First-principles data

CHOH adsorbed on Al-terminated Al3Ti(110) by rev-vdW-DF2 → minimum adsorbate–surface C–Al distance 1.96 Å, minimum adsorbate–surface C–Ti distance 2.30 Å, minimum adsorbate–surface O–Al distance 1.87 Å, d(C–H) in the adsorbate 1.09 Å, d(C–O) in the adsorbate 1.60 Å, d(O–H) in the adsorbate 0.98 Å
polar orthorhombic (Pca21) HfO2 with La on 12.5% of the cation sites and Ta on 12.5% of the cation sites, stress-free, one quasi-random Hf24La4Ta4O64 cell, single domain, axis 1 the long one and 3 along the polarization as counted from fluorite by r²SCAN+rVV10 (remark: not checked against measurements; the polar phase is strongly distorted) → C$_{44}$ 75 GPa, C$_{55}$ 34 GPa, C$_{66}$ 80 GPa
Pt(111) with its terrace covered by 8.4 F per nm², etch step *PtF4 + *F → PtF5(g) (the Pt is an adatom, and takes F from the terrace), lateral cell area of 1.07 nm² by rev-vdW-DF2//r²SCAN+rVV10 (remark: not checked against measurements; its electronic state is in doubt; the open-shell product is less sure) → overall reaction energy to the desorbed products 2.77 eV, desorption energy of the gaseous reaction product 2.58 eV
Cl-passivated Si(001)-(2×1) with one P atom immediately below the reaction site, reaction H(g) + Cl* → HCl(g) (abstraction by a radical) at a surface Si atom, 2.36 nm² slab cell by r²SCAN+rVV10 → zero-point correction to E$_{a}$ from the adsorbed state -0.01 eV, zero-point vibrational energy (ZPVE) correction to the TS energy, relative to the separated reactants 0.02 eV, zero-point vibrational energy (ZPVE) correction to the adsorption energy of the reactant before it reacts 0.03 eV, zero-point vibrational energy (ZPVE) correction to the reaction energy between separated reactants and separated products 0.13 eV
gas-phase oxidative addition Rh(MeCp) + H2O → RhH(MeCp)(OH) by ωB97M-V//ωB97X-D3(BJ) (remark: this method missed its lab check on transition metals' reaction enthalpies) → enthalpy of reaction at 298 K -97.8 kJ/mol, Δ$_{r}$G(100 °C, 1 bar) -37.1 kJ/mol, Δ$_{r}$G(200 °C, 1 bar) -20.5 kJ/mol, Δ$_{r}$G(300 °C, 1 bar) -4.1 kJ/mol, Δ$_{r}$G(400 °C, 1 bar) 12.2 kJ/mol
hydrogen-passivated Si(111) surface with one H per outermost Si atom, surface Si atom (bonded to 3 Si, and to O of the adsorbate; level with the adsorbate-free surface's top heavy atom) beside reacted acetylacetone (enol) (turned into C5H9O2 (with H from the slab, on Si)), coverage 0.87 × 10¹⁴ cm⁻² by HSE06 ΔSCF on r²SCAN+rVV10 geometries (remark: other products may be lower) → Si 2p3/2 BE (vs. E$_{vac}$ of the adsorbate-free surface, one-point calibration to experiment) 104.86 eV, ΔBE(Si 2p3/2) vs. the substrate peak 0.80 eV
adsorbed O$_{3}$ on the O-terminated TiN(111) surface, where O fully occupies the next N layer and every third O carries one H, adsorbed as the whole molecule, 1.08 per square nanometre by r²SCAN+rVV10 (remark: an idealized termination; at best metastable, as a reacted form is lower in r2SCAN+rVV10; a bond of the surface opens) → shortest O-Ti bond length between adsorbate and surface 1.91 Å, closest H···O hydrogen-bonding contact, surface O-H as donor 2.25 Å, largest-magnitude change in O-O bond length on adsorption (signed) 0.208 Å
rutile TiO2 [P42/mnm], Mg on Ti's site, charge -1, spin 1/2, about Cs symmetry, nucleus: O with 3 Ti at 1.93 to 2.01 Å, 2.76 Å from the atom with the most spin, mean of 2 alike by r²SCAN on HSE06 geometries (remark: this charge is never the stable one; in a test radical the isotropic part was over 25% off the all-electron value) → Fermi contact hyperfine coupling a$_{iso}$ of ¹⁷O -4.31 MHz, anisotropic ¹⁷O hyperfine coupling constant b (A∥ = a + 2b) -4.30 MHz
clean NiAl(110), C atom (bonded to 3 H and N; one of 2 alike) of intact adsorbed HNMe2, coverage 1.08 × 10¹⁴ cm⁻² by r²SCAN on r²SCAN+rVV10 geometries → ground-state QTAIM charge of C 0.27 e
bixbyite In2O3 [Ia-3], B migration by the interstitial mechanism, path: the lowest for long-range travel, charge +3 by r²SCAN (remark: a rival form or path lies close; not checked against measurements) → energy barrier to migration with the cell volume changed hydrostatically by -1.5% 1.744 eV, energy barrier to migration with the cell volume changed hydrostatically by +1.5% 1.800 eV, diffusion barrier with -2% equibiaxial strain applied in the (001) plane (most favourable orientation) 1.642 eV, diffusion barrier with +2% equibiaxial strain applied in the (001) plane (most favourable orientation) 1.624 eV, migration energy at -1% strain under uniaxial stress along [110], most favorable orientation 1.697 eV, migration energy at +1% strain under uniaxial stress along [110], most favorable orientation 1.767 eV
single Mo atom adsorbed on W(110) with 1/4 of the top-layer W atoms replaced by Mo by GGA-PBEsol (remark: not checked against measurements; the added element's arrangement is assumed) → ΔE$_{hop}$, easy direction 0.785 eV
amorphous SiO$_{2}$ with 4.1×10¹⁴ OH/cm², reaction O-H* + SiH2(NHtBu)2 → O-SiH2(NHtBu)* + tBuNH2 (first ligand exchange), 1.45 nm² slab cell by ωB97M-V//r²SCAN+rVV10 (remark: r2SCAN+rVV10 missed its lab check on barriers; one patch of a glass that a learned potential made) → E$_{a}$ from the adsorbed state 0.40 eV, transition state energy with respect to the isolated reactants -0.86 eV, backward barrier from the adsorbed products 0.64 eV, overall activation energy, largest rise from any state to a later one, with desorption included 0.61 eV
zinc blende SiGe, substitutional Cd impurity at the Si site, ordered alloy, total magnetic moment 2 μB for q = 0 and 1 μB for q = -1 by DD-r²SCAN (remark: the spin is unsure) → total mass-weighted distortion ΔQ (0/-1) 1.68 amu^½ Å, maximum atomic displacement between charge states 0 and -1 0.07 Å
Co on the Ru site at the Σ3 (111)[1$\bar{1}$0] symmetric tilt grain boundary of CsCl-type RuAl, 6.49 solutes per nm² of boundary by r²SCAN + Landauer transport (remark: this method missed its lab check on pure metals' clean boundaries; the functionals differ widely on the added resistance; what a magnetic solute adds depends strongly on the functional; the functionals differ on the solute's moment; may not be converged) → RA_doped − RA_clean 0.12 fΩ m², RA 1.62 fΩ m², mean electron reflection probability 69.3 %, specific Landauer conductance (per unit area) 0.4265 ×10¹⁵ S/m²
PtSi (platinum monosilicide) [#62], chemical (antisite) disorder, long-range atomic order 0.50, ordered limit 1, random limit 0 by GGA-PBEsol (remark: the perfect host distorts too; the lattice partly rebuilt itself on relaxing; a cell changed shape, which a film might not allow; not fully relaxed) → density ρ 11.9 g cm⁻³, volume dilatation referred to a perfect lattice of as many sites (uncertain by no less than 0.5 percentage points) 4.1 %
AlN (aluminium nitride), substitutional Nb impurity at the Al site by DD-RSH-CAM → Nb–N nearest-neighbour bond length for charge +2 1.92 Å, displacement of Nb from the lattice site in charge state +2 0.05 Å, Nb–N nearest-neighbour bond length for charge +1 1.95 Å, displacement of Nb from the lattice site in charge state +1 0.16 Å, Nb–N nearest-neighbour bond length for charge 0 2.05 Å, displacement of Nb from the lattice site in charge state 0 0.25 Å
cubic yttrium sesquioxide, H in an interstitial position by r²SCAN with HSE06 band edges (remark: a lower state may be missing; the host's gap may be too narrow) → (+1/-1) level relative to the valence band maximum 3.38 eV, (+1/-1) level's depth below the conduction band minimum 2.28 eV
YAu3 [Pmmn], r2SCAN structure, axes a < c < b by r²SCAN → mean Fermi velocity v$_{F}$ 7.71 ×10⁵ m/s
a fault with a vector of about [0.44 -0.38 0.5], which began as the Al-rich antiphase boundary on (2 1 0) with displacement vector 1/2[1 -1 1] in CsCl-type RhAl by r²SCAN (remark: it slid to another displacement vector as it relaxed) → radius of the largest sphere containing no nuclei 1.75 Å
polar orthorhombic ZrO$_{2}$ whose cation sites are 6.25% Y and 6.25% Gd, with 3.12% of the O sites vacant to compensate, fully relaxed, single Zr$_{28}$Y$_{2}$Gd$_{2}$O$_{62}$ SQS by r²SCAN (remark: not checked against measurements; a more distorted form of the stress-free polar phase is lower) → K$_{VRH}$ 200 GPa, modulus of rigidity (Hill average) 88 GPa
amorphous In-Ga-Zn-O (In:Ga:Zn = 4:2:3), O atom (bonded to 3 In at 2.06 to 2.12 Å), no defects, quench #4 by r²SCAN (remark: such values missed their lab check; a learned potential made the glass) → ¹⁷O quadrupolar coupling constant C_Q 5.24 MHz, asymmetry parameter of the nuclear quadrupole interaction 0.28
S at the Σ5 (210)[001] symmetric tilt grain boundary in bcc Mo, occupying Mo lattice sites, 1.13 solutes per nm² by r²SCAN → minimum S-Mo distance 2.41 Å, Bader charge on the sulfur solute -1.26 e, solute-induced expansion normal to the boundary (relative to the clean boundary) -0.03 Å
isolated slab with 8 metal-atom layers built from bulk ferroelectric Pca21 HfO$_{2}$ in the (011) orientation, c as polar axis, N and F replacing O on the (+) and (−) surfaces respectively, 1 each per 37 Å² cell by one-shot HSE06 on r²SCAN+rVV10 orbitals and geometries (remark: not checked against measurements; the k-mesh can miss a band edge) → electron affinity (EA) based on the bulk conduction band edge, on the face with positive polarisation charge 0.94 eV, EA (bulk band edge, negative polar face) 1.12 eV
NH$_{3}$-covered Ru(10$\bar{1}$5), simulation cell of 1.35 nm² in the surface plane by RPBE//rev-vdW-DF2 → mean energy of adsorption per adsorbed species at 0.7 nm⁻² (more negative = stronger binding, zero = unbound) -0.85 eV, mean energy of adsorption per adsorbed species at 3.0 nm⁻² (more negative = stronger binding, zero = unbound) -0.64 eV, mean energy of adsorption per adsorbed species at 4.4 nm⁻² (more negative = stronger binding, zero = unbound) -0.50 eV, mean energy of adsorption per adsorbed species at 5.9 nm⁻² (more negative = stronger binding, zero = unbound) -0.41 eV